Computed values

LAK gives a two-dimensional (2D) nanosheet of BiSb3Te6 (+1% biaxial strain in its plane) an E_vac − E_CBM of 4.11 eV.
r²SCAN gives CrFeIr4Ge2 [R-3m] a mean density of states in a window of roughly ±0.2 eV centred on EF of 0.641 states/eV per atom, a spin polarization P close to the Fermi level of 17.36 % and a maximum local spin moment of 3.313 Bohr magnetons.
HSE gives Al2PSb [P-4m2] (+1.2% uniaxial strain along [100]) a calculated direct gap Eg,dir of 1.167 eV.
revPBE gives ordered Zr0.5Ti0.5Se2 [I-4m2] a mean density of states in a window of roughly ±0.2 eV centred on EF of 0.226 states/eV per atom.
GGA-PBEsol gives NiPdSi [P3m1] (+0.5% uniaxial strain along [1-100]) a mean strain normal to the load axis of -0.268 %.
GGA-PBEsol predicts that Ge3Si11 [Imm2] (+3% uniaxial strain along [100]) has a lattice parameter a of 3.992 Å, a lattice parameter b of 3.871 Å, a unit-cell parameter c of 37.87 Å, a crystal density of 2.990 g cm⁻³, a mean nearest-neighbor separation of 2.373 Å and a shortest center-to-vertex distance in the Si coordination polyhedron of 2.359 Å.
vdW-DF-cx predicts that ordered Sc0.5Al0.5N [C2/m] (-1.6% biaxial strain in the (010) plane) has a direction-averaged hole mass mh (harmonic mean) of 0.423 mₑ.
GGA-PBEsol predicts that rock-salt NSc (on the lattice of HfN) has a Poisson's ratio νH in the Hill approximation of 0.182, a longitudinal sound velocity vl (polycrystalline) of 9.734 km s⁻¹, a polycrystalline shear wave velocity of 6.070 km s⁻¹ and a Debye temperature from elastic constants of 885.6 K. In experiments on unstrained NSc (Fm-3m), the Debye temperature is 721 K.